Computed values

* B4SbP3 [P-43m]: PBE energy of mixing from BSb and BP in the F-43m structure 121.6 meV/atom
* B4Sb3P [#215]: PBE energy of mixing from BSb and BP in the F-43m structure 93.53 meV/atom